Simulation summary

Task: estimate the r²SCAN result for a silicon vacancy (V_Si) in the vicinity of the Si(001)-Si4O5N2 interface (depth 1.0 Å in Si (interface 1), 1 O + 3 Si coordination) (remark: one site in one model; one charge is only metastable; a nearby site is lower; a lower state of another sort isn't counted; the same calculation in HSE06 missed its lab check).
Answer: ε(0/-1) − E_VBM, Si 1.06 eV

Task: estimate the HISS result for a silicon vacancy (V_Si) in the vicinity of the Si(001)-Si3N4 interface (in the silicon, 3.8 Å away from interface 1) (remark: one site in one model; a metastable level in HSE06; the defect moves or rebonds away from this site; includes a wider rearrangement of the stack; the carrier is trapped on other atoms nearby; the same calculation in HSE06 missed its lab check).
Answer: ε(+1/0) − E_VBM, Si 0.04 eV